Simulation summary

According to r²SCAN, an As-for-N substitution in hexagonal tricobalt nitride (16.7% As doping) has a DOS within ~0.4 eV of E_F of 0.866 states/eV per atom, a spin polarization near the Fermi level of -48.48 %, a net spin magnetisation per cell of 23.66 Bohr magnetons and a largest local spin magnetic moment μ_spin of 1.412 Bohr magnetons.
At the DFT-LDA level, AgBaMg in Fmmm shows a DOS within ~0.4 eV of E_F of 0.710 states/eV per atom.